Simulation summary

Compound, Symmetry, measured, Functional, Theoretical E_gap [eV]
B2 MnNi, -, "MnNi (L1_0, P4/mmm): band gap 0 eV (a metal, no gap)", DFT (r2SCAN), 0.00
AgBa2ScO4, P4/mmm, -, DFT (r2SCAN), 2.32
NaP, P212121, -, hybrid DFT (HSE06), 1.55
AlC2HgO6, "R-3, no. 148", -, DFT (r2SCAN), 0.24